ωB97M-V/SMD//B3LYP-D4 predicts that the third transition state in the aqueous cleavage of the Si-O bond of Si(NH2)3-OSiH3 (a cluster model of silicon oxynitride) by H2PO4⁻ (3 further explicit waters, etchant at 1 mol/L, associative path; at this point: H transfer) has a Si–O(leaving group) Wiberg bond index of 0.72, a charge of the central Si in Knizia's intrinsic atomic orbital scheme of 1.82 e and an IAO partial charge of the leaving oxygen atom of -1.01 e.

ωB97M-V/SMD//B3LYP-D4 predicts that the first transition state in the aqueous cleavage of the Si-O bond of Si(OH)3-OSn(OH)3 (a cluster model of a silicate of Sn) by water (3 further explicit waters, in pure water, associative path; at this point: Si-O forms) has a Si–O(leaving group) Wiberg bond index of 0.56, a charge of the central Si in Knizia's intrinsic atomic orbital scheme of 1.89 e, an IAO partial charge of the leaving oxygen atom of -0.86 e and a Wiberg bond order (WBO) of the forming silicon–oxygen bond of 0.22.